Computed values

When CaZnW2O8 (P2, #3) is calculated with DFT-PBE, the conduction-band effective mass is 2.92 m_e.
When ordered WSe1.75Te0.25 (P3m1, #156) (+3% biaxial strain in the (0001) plane, other dimensions held) is calculated with PBE+D3(BJ), the conduction-band effective mass is 0.46 m_e.
We ran DFT (LDA) on ordered Mg0.5Zn0.5O (Pmc2_1, #26) (+1.6% uniaxial strain along [100], other dimensions held) and found that its conduction-band effective mass is 0.27 m_e.
We ran DFT-r2SCAN on RbAgO (I4/mmm, #139) (-1% biaxial strain in the (001) plane) and found that its conduction-band effective mass is 0.57 m_e.
When alpha-tin(II) selenide (-1.2% biaxial strain in the (100) plane) is calculated with DFT-PBEsol (remark: doubtful), the conduction-band effective mass is 0.19 m_e.
We ran GFN1-xTB (tight binding) on 39R-carborundum (R3m, #160) (+1.5% biaxial strain in the (0001) plane) and found that its conduction-band effective mass is 0.67 m_e. As measured, unstrained SiC (alpha, wurtzite, P63mc) has an electron mass of 0.6 m_e (300 K).
We ran PBEsol+D3(BJ) on CuAlSSe (R3m, #160) and found that its conduction-band effective mass is 0.30 m_e.
When CsRbFCl (P4mm) is calculated with DFT-PBE, the conduction-band effective mass is 0.47 m_e.
When AgLi7O4 (Cm, #8) is calculated with DFT-PBEsol, the conduction-band effective mass is 0.64 m_e.
When Ca2TiZrO6 (P4/mmm, #123) (at 2 GPa) is calculated with DFT-PBEsol, the conduction-band effective mass is 0.57 m_e.
We ran DFT-PBEsol on Rb2CsScF6 (I4/m, #87) (+1.2% biaxial strain in the (110) plane) and found that its conduction-band effective mass is 0.51 m_e.
When CsPbBr2I (Amm2) (-1.5% uniaxial strain along [100]) is calculated with DFT-PBEsol, the conduction-band effective mass is 0.46 m_e.